DFT-HSE06 gives Sn substituting for In in BiInS3 (space group Pnma) (remark: further charges may be stable) a transition level (+/−) above Ev of 2.04 eV and a transition level (+/−) below Ec of 0.14 eV.